First-principles data

## bulk 2H-WS2, F_i diffusion, -1 charge state
r2SCAN results
remark: r2SCAN's barrier changed by -0.12 eV from the smaller supercell to the larger, so it may not be converged in the cell's size
migration barrier in the (0 0 1) plane: 1.29 eV

## MgGeN2 (space group I-42d, No. 122), Mg vacancy
r2SCAN with HSE06 band edges results
remark: further charges may be stable
N_unpaired (q = +4): 0.00
N_unpaired (q = +3): 1
N_unpaired (q = +2): 0.00
N_unpaired (q = 0): 2
N_unpaired (q = -1): 1
N_unpaired (q = -2): 0.00

## V4CP2 (space group P-62m, No. 189)
r2SCAN results
E_f: -0.85 eV per atom

## MgCu2-type ScAl2, (100) face, terminated by Sc over 2 Al
r2SCAN results
work function: 3.15 eV

## InGaZnO4 (indium gallium zinc oxide) (space group P2/m, No. 10), Al incorporated on the Ga sublattice paired with Al incorporated on the Zn sublattice, an ordered alloy
r2SCAN results
E_b (energy cost of separating the pair) for Al_Ga^{0} + Al_Zn^{+} → (Al_Ga–Al_Zn)^{+}: 0.00 eV

## Na2HgO2 (sodium mercury oxide) (space group I4/mmm, No. 139)
r2SCAN with HSE06 band edges results
remark: only lower bounds
p-type limit of E_F − E_V: -0.08 eV
n-type doping limit below the CBM: -0.45 eV

## Pb5Ti5O14 (lead titanium oxide) (space group P1, No. 1), interstitial H, in the growth that favours it most
r2SCAN with HSE06 band edges results
remark: further charges may be stable
midgap formation energy: 0.21 eV

## Ba2ZnSb2 (space group Ibam), Tb on Ba's site, in the growth that favours it most
r2SCAN+rVV10 with HSE06 band edges results
defect formation energy ΔH_D,q (q = +1, E_F = E_V): 0.64 eV
defect formation energy ΔH_D,q (q = 0, E_F = E_V): 1.41 eV

## Y2ZnSe4 spinel, Se interstitial
r2SCAN+rVV10 with HSE06 band edges results
zero-phonon line (ZPL) for electron capture at q = +1: 0.70 eV
reorganization energy for electron capture by the q = +1 defect: 0.42 eV
mean energy of the phonons coupled to electron capture by a center of charge +1: 21 meV
lower-bound estimate of the Huang–Rhys parameter S for electron trapping in charge state +1: 20.0
configuration-coordinate crossing-point barrier for electron capture by the +1 charge state: 0.05 eV

## BaCu2Te2 (barium copper telluride) (space group Pnma, No. 62), (210) face, terminated by Cu over Cu and Ba, from the bulk band edges
r2SCAN+rVV10 results
electron affinity χ: 3.21 eV

## HgCdSeS (space group R3m, No. 160), Se antisite on the S site, in the growth that favours it most
r2SCAN+rVV10 with HSE06 band edges results
remark: Its formation energy is below zero at every Fermi level, so either the crystal takes up this defect in bulk, or a competing phase that would limit it isn't listed
defect formation energy ΔH_D,q (q = 0, E_F = E_V): -0.11 eV

## anatase TiO2, Al_i diffusion, +3 charge state
HSE06 results
3D migration barrier: 1.11 eV

## ZnIr2S4 (zinc iridium sulfide) (space group Fd-3m, No. 227), (110) face, terminated by S over Ir, from the bulk band edges
r2SCAN results
electron affinity χ: 4.66 eV

## NaHoSe2 (sodium holmium selenide) (space group R-3m, No. 166), (10-11) face, terminated by half a layer of Na over Se, from the bulk band edges
HSE06 results
remark: 4f levels left out
E_vac − E_VBM: 5.44 eV

## ScInW2O8 (scandium indium tungsten oxide) (space group P-3m1, No. 164), (10-12) face, terminated by half a layer of O over O
r2SCAN+U results
occupied surface-state energy referenced to the valence band top: 0.67 eV
energy separation of unfilled surface states below the conduction-band bottom: 0.32 eV
half the trace of the surface stress tensor (tensile positive): -0.3 N/m

## Bi2AlSe2BrCl4 (space group P-1, No. 2), (010) face, terminated by Cl over half a layer of Br and Bi, from the bulk band edges
HSE06 results
E_vac − E_VBM: 6.90 eV

## Y6Zn23 intermetallic (space group Fm-3m, No. 225), (100) face, terminated by 4 Zn over 4 Zn and Y
r2SCAN results
work function: 4.15 eV

## trigonal Y2O2S, Y interstitial, in the growth that favours it most
r2SCAN with HSE06 band edges results
midgap formation energy: 3.09 eV

## MgSnO3 (space group R3c), N on O's site
r2SCAN with HSE06 band edges results
emission FWHM at room temperature for hole capture in charge state -1: 0.64 eV

## V2SiO4 (space group Pnma), neutral O vacancy, site 4c at 0.05 0.25 0.71, O-rich
r2SCAN+U results
change in net magnetic moment: 0.0 μB

## CsB3O5 (space group P212121, No. 19), (001) face, terminated by half a layer of O over B, half a layer of O, O, Cs, B, B, O, O, O, O, B, B, Cs, O, 2 O, B, B, 2 O and O, from the bulk band edges
r2SCAN results
E_vac − E_VBM: 7.74 eV

## Sr9Sn3O2 (strontium tin oxide) (space group P-3m1, No. 164), (01-12) face, terminated by half a layer of Sr over Sr3Sn3O2, from the bulk band edges
r2SCAN results
E_vac − E_VBM: 1.96 eV

## Sr2GaTaO6 (strontium gallium tantalum oxide) (space group I4/m, No. 87), Ho incorporated on the Sr sublattice
HSE06 results
remark: further charges may be stable; 4f levels left out
(0/+) level relative to the valence band maximum: 5.06 eV
(0/+) level's depth below the conduction band minimum: 0.60 eV

## DyAl3 intermetallic (space group R-3m, No. 166), (10-11) face, terminated by half a layer of DyAl over Dy
r2SCAN results
Δz of surface Al (positive away from the slab center): -0.34 Å
Δz of surface Dy (positive away from the slab center): -0.09 Å

## Hf2N2S (space group Immm, No. 71), F incorporated on the S sublattice
r2SCAN with HSE06 band edges results
(0/+) level relative to the valence band maximum: 2.45 eV
(0/+) level's depth below the conduction band minimum: 0.76 eV
(-/0) level relative to the valence band maximum: 2.82 eV
(-/0) level's depth below the conduction band minimum: 0.38 eV

## SiP (space group P-3m1)
r2SCAN+rVV10 results
nearest-neighbour Si–P distance: 2.26 Å

## rutile GeO2 (space group P42/mnm), N on O's site next to Si on Ge's site
PBE0 results
(-/0) level relative to the valence band maximum: 2.82 eV

## GdV0.5Fe0.5O3 (space group Pnma), random alloy
r2SCAN+U results
average V–O bond length: 2.01 Å
average Fe–O bond length: 2.02 Å

## MnAuSn intermetallic (space group F-43m, No. 216), (110) face, terminated by MnAuSn over MnAuSn
r2SCAN results
specific surface energy: 1.05 J/m²

## CaIr3Si7 (space group R-3c), dilute As solute
r2SCAN results
remark: it replaces Si; with a chemical potential of -0.13 eV for the replaced atom
solution energy E_sol (elemental solute reference): 0.23 eV

## double perovskite Ba2CoMoO6, (110) face, terminated by 2 O over Ba2CoMoO2
r2SCAN+U results
site-projected magnetic moment of the outermost Co atoms: 2.45 μB

## Ca3AuAl3Si2 (space group P-62m), (10-11) surface, ending in half a plane of Al over Ca
r2SCAN results
work function: 3.00 eV